DFT results

r2SCAN+rVV10 predicts that the reaction [C2H3O2]* + HfCpCl3 → Cl* + [C2H3O2]Hf(C5H5)Cl2* (HfCpCl3 = trichloro(cyclopentadienyl)hafnium) at a full inhibitor layer of acetic acid (bound by AcOH + OH* → C2H3O2* + H2O; 6.7 per nm²), less one molecule per cell, on OH-terminated amorphous HfO₂ (6.7 OH nm⁻²) (1.19 nm² periodic slab model) (remark: an unconfirmed saddle; one patch of a glass that a learned potential made; other bonds change too) has a reacting Hf-O distance at the transition state (shorter of two) of 2.20 Å, a reacting Hf-O distance at the transition state (longer of two) of 2.88 Å, a reacting Cl-Hf distance at the transition state (shorter of two) of 2.57 Å and a reacting Cl-Hf distance at the transition state (longer of two) of 3.09 Å.
r2SCAN+rVV10 predicts that the reaction HfCl4 → HfCl3* + Cl* at a full inhibitor layer of butanethiol (bound by BuSH + OH* → C4H9S* + H2O; 5.8 per nm²) on hydroxylated hexagonal La2O3(0001), with 10.0 OH per nm² (1.20 nm² cell) (remark: an unconfirmed saddle; the inhibitors move aside, over an unknown barrier; the slab has a lower form; the surface has many forms, and lower ones may exist) has a reacting Hf-O distance at the transition state of 2.87 Å, a reacting Cl-La distance at the transition state of 3.28 Å, a reacting Hf-Cl distance at the transition state of 2.62 Å and a reacting O-La distance at the transition state of 2.65 Å.